DFT results

HSE gives SrCa2P2 (P-3m1, #164) a volume of 28.7 Å³ per atom.